Computed values

H₁₄SiC₄N₂F₆ (P-1)
functional: HSE06
electronic permittivity: 2.11
refractive index: 1.45
birefringence: 0.024
reflectance below the gap: 0.034
electronic polarisability: 13.7 Å³ per formula unit

gallium sulfide Ga₇S₁₀ (R32)
functional: r2SCAN
highest mode slope: 8.5 cm-1/GPa
highest mode Gruneisen parameter: 0.55
least Gruneisen parameter of modes from 50 cm-1: 0.09
bulk modulus: 27 GPa